Simulation summary

Crystal, System, Method, Remark, Quadrupole coupling C_Q of ¹⁷O [MHz]
low-density amorphous InGaZnO4 (4.75 g/cm³), "O atom (bonded to 3 In and 1 Ga; 3.19 Å from the defect) at interstitial H (charge -1; as a hydroxyl; nearest metals In at 2.5 Å, Zn at 2.6 Å, In at 2.8 Å, Zn at 2.8 Å and Zn at 2.8 Å)", HSE06 on r²SCAN geometries, "such values missed their lab check; a learned potential made the glass; metals trap two of the electrons, and in HSE06 such forms are almost never as stable as charge +1; includes a lasting rearrangement of the glass", -3.14